Calculated properties

| Compound | Case | Theory | Remark | Result |
|---|---|---|---|---|
| elementary step CHC* + * → C2* + H* on Ir(211) | - | rev-vdW-DF2 | this method missed its lab check | activation barrier from the adsorbed reactant 1.07 eV |
| surface reaction Ta(NH₂)I(ads) → Ta(HI)(NH)(ads) on N-terminated ε-TaN(101̄1) | - | RPBE//rev-vdW-DF2 | - | activation barrier from the adsorbed reactant 2.51 eV |
| SiBr₃N(CH₃)₂(ads) → N(CH₃)₂(ads) + SiBr₃(ads) on Si-terminated t-WSi₂(112) | - | RPBE//rev-vdW-DF2 | the saddle is mainly another motion than the bond's breaking; further bonds break past the saddle; the reactant is unbound in this method, so this means little | activation barrier from the adsorbed reactant 0.82 eV |
| elementary step CH₃C(CH₂)CHC(CH₃)CH₂O* + * → CH₃C(CH)CHC(CH₃)CH₂O* + H* on Ru(0001) | - | optB88-vdW//rev-vdW-DF2 | the same calculation in rev-vdW-DF2 missed its lab check | activation barrier from the adsorbed reactant 0.42 eV |
| dissociation of BH₂N(C(CH₃)(NCH₃))(CH₃)* into BHN(C(CH₃)(NCH₃))(CH₃)* and H* on Rh(111) | - | rev-vdW-DF2 | this method missed its lab check | activation barrier from the adsorbed reactant 0.03 eV; energy of the transition state relative to the gas-phase reactant -2.78 eV |
| CH₃CC* → CH₃* + C2* on Al-terminated RuAl(100) | - | RPBE//rev-vdW-DF2 | - | activation barrier from the adsorbed reactant 1.29 eV |
| H loss from SiHI* to give SiI* and H* on the Si-terminated (210) facet of TiSi (axis convention b < c < a) | - | r2SCAN+rVV10//rev-vdW-DF2 | the same calculation in rev-vdW-DF2 missed its lab check | activation barrier from the adsorbed reactant 0.50 eV |
| decomposition of chemisorbed or physisorbed CH₃N(CH₂)CH₂CN(CH)CH₃ to surface-bound CH₃N(CH)CH₂CN(CH)CH₃ and H on Al/Co-terminated CoAl(110) | - | optB88-vdW//rev-vdW-DF2 | the same calculation in rev-vdW-DF2 missed its lab check | activation barrier from the adsorbed reactant 0.60 eV |
| Ti(C₂H₅)F₃ dissociation into TiF₃ and C₂H₅ on the Al-terminated (110) surface of γ-TiAl | - | r2SCAN+rVV10//rev-vdW-DF2 | the same calculation in rev-vdW-DF2 missed its lab check; the slab's lower magnetic state isn't used | activation barrier from the adsorbed reactant 1.16 eV |
| the reaction Al(acac)Cl* → AlCl* + acac* on Al/Ir-terminated IrAl(110) | acac: acetylacetonate | optB88-vdW//rev-vdW-DF2 | the same calculation in rev-vdW-DF2 missed its lab check; DFT didn't follow the whole path | activation barrier from the adsorbed reactant 1.46 eV |
| reaction NiCp(NO)* → Ni(Cp)* + NO* on Ni(111) | - | rev-vdW-DF2 | this method missed its lab check | activation barrier from the adsorbed reactant 0.44 eV; energy of the transition state relative to the gas-phase reactant -1.73 eV |
| the reaction AlH2F* → AlH2* + F* on Mo(110) | - | RPBE//rev-vdW-DF2 | - | activation barrier from the adsorbed reactant 1.19 eV; energy of the transition state relative to the gas-phase reactant -1.36 eV |
| the reaction CH2NH2* → CH2* + NH2* on Mo/Si-terminated tetragonal MoSi2(110) | - | optB88-vdW//rev-vdW-DF2 | the same calculation in rev-vdW-DF2 missed its lab check | activation barrier from the adsorbed reactant 1.16 eV |
| CCCHCCF₂_ads → CCCHCCF_ads + F_ads on aluminum-terminated theta-phase CuAl₂(001) | - | rev-vdW-DF2 | this method missed its lab check | activation barrier from the adsorbed reactant 0.27 eV |
| elementary step HCHO* + * → CH₂* + O* on Cu(111) | - | rev-vdW-DF2 | this method missed its lab check | activation barrier from the adsorbed reactant 1.27 eV; energy of the transition state relative to the gas-phase reactant 0.97 eV |
| decomposition of chemisorbed or physisorbed CH₄ to surface-bound CH₃ and H on Hf/N-terminated HfN(100) | - | rev-vdW-DF2 | this method missed its lab check; the program warned about an electronic state | activation barrier from the adsorbed reactant 1.32 eV |
| loss of one H atom from adsorbed CNH₂ to the surface, forming CNH* and H*, on Si-terminated Mo₃Si(110) | - | optB88-vdW//rev-vdW-DF2 | the same calculation in rev-vdW-DF2 missed its lab check | activation barrier from the adsorbed reactant 1.14 eV |
| reaction SiClN(CH₃)₂* → N(CH₃)₂* + SiCl* on Si-terminated IrSi(011) (axes b < a < c) | - | RPBE//rev-vdW-DF2 | - | activation barrier from the adsorbed reactant 0.60 eV |
| transfer of one CH₃CH(CH₂)CH₃ ligand from adsorbed Sc(CH₃CH(CH₂)CH₃)Cl₂ onto the Al/Sc-terminated Al₃Sc(111) surface to leave adsorbed ScCl₂ | - | rev-vdW-DF2 | this method missed its lab check; an earlier saddle may be higher | activation barrier from the adsorbed reactant 0.19 eV |
| reaction Ni(dmap)2* → Ni(CH3N(CH3)CHCH(CH3)O)(dmap)* + H* on Si-terminated NiSi2(111) | dmap: 1-dimethylamino-2-propoxide | optB88-vdW//rev-vdW-DF2 | the same calculation in rev-vdW-DF2 missed its lab check | activation barrier from the adsorbed reactant 2.01 eV; energy of the transition state relative to the gas-phase reactant 0.32 eV |
| the reaction CHOH* → COH* + H* on Co/Si-terminated CoSi2(110) | - | optB88-vdW//rev-vdW-DF2 | the same calculation in rev-vdW-DF2 missed its lab check | activation barrier from the adsorbed reactant 1.08 eV |
| the reaction C2H5* → CH3CH* + H* on Si-terminated Mo5Si3(110) | - | optB88-vdW//rev-vdW-DF2 | the same calculation in rev-vdW-DF2 missed its lab check; the barrier may be too low, as DFT didn't follow the whole path | activation barrier from the adsorbed reactant 0.83 eV |
| ring opening of adsorbed cyclo[C(C)CCHCHCH] to adsorbed CCHCHCHCC on the mixed Al/Ni-terminated NiAl(110) surface | - | RPBE//rev-vdW-DF2 | - | activation barrier from the adsorbed reactant 0.50 eV |
| decomposition of chemisorbed or physisorbed HN(CH₃)₂ to surface-bound N(CH₃)₂ and H on Ni/Si-terminated NiSi(111) | - | optB88-vdW//rev-vdW-DF2 | the same calculation in rev-vdW-DF2 missed its lab check | activation barrier from the adsorbed reactant 0.80 eV; energy of the transition state relative to the gas-phase reactant -0.75 eV |
| reaction SiCl4* → SiCl3* + Cl* on Si-terminated PtSi(011) (axes b < a < c) precovered with 15.8 Si per nm² | 1.58 nm² cell | r2SCAN+rVV10//rev-vdW-DF2 | the same calculation in rev-vdW-DF2 missed its lab check on clean surfaces' barriers; the search may have missed a lower arrangement of the layer | activation barrier from the adsorbed reactant 0.73 eV; energy of the transition state relative to the gas-phase reactant 0.28 eV; energy of the transition state less that on the clean surface, both relative to the gas 0.16 eV |
| reaction cyclo[CCCHCHCHCH]* → CCHCHCHCHC* on Si-terminated C54-TiSi2(111) | - | rev-vdW-DF2 | this method missed its lab check; the surface itself rearranges; a much lower path may exist | activation barrier from the adsorbed reactant 2.06 eV |
| loss of one H atom from adsorbed CH₃C(CH₂)N to the surface, forming CH₂C(CH₂)N* and H*, on Si-terminated TaSi₂(101̄2) | - | optB88-vdW//rev-vdW-DF2 | the same calculation in rev-vdW-DF2 missed its lab check; the surface itself rearranges | activation barrier from the adsorbed reactant 1.31 eV |
| the reaction SiI2N(C(CH3)(NCH3))(CH3)* → Me-amd* + SiI2* on Co/Si-terminated CoSi(100) | Me-amd: N,N'-dimethylacetamidinate | RPBE//rev-vdW-DF2 | further bonds break past the saddle | activation barrier from the adsorbed reactant 0.10 eV |
| reaction W((CH3)3CN)2* → W(CH3C(CH2)(CH3)N)((CH3)3CN)* + H* on W(110) | - | r2SCAN+rVV10//rev-vdW-DF2 | the same calculation in rev-vdW-DF2 missed its lab check | activation barrier from the adsorbed reactant 0.50 eV |
| the reaction Ti(N(CH3)2)2(NH3)* → Ti(N(CH3)2)2(NH2)* + H* on N/Ti-terminated TiN(100) | - | r2SCAN+rVV10//rev-vdW-DF2 | the same calculation in rev-vdW-DF2 missed its lab check; the barrier may be too low, as DFT didn't follow the whole path | activation barrier from the adsorbed reactant 0.45 eV |
| reaction Ta(CH3NCH2)(N(CH3)2)4* → Ta(N(CH3)2)4* + CH3NCH2* on Al-terminated Al3Ta(110) | - | rev-vdW-DF2 | this method missed its lab check | activation barrier from the adsorbed reactant 1.01 eV |
| the reaction CH2* → CH* + H* on Si-terminated NbSi2(10-12) | - | RPBE//rev-vdW-DF2 | - | activation barrier from the adsorbed reactant 0.60 eV |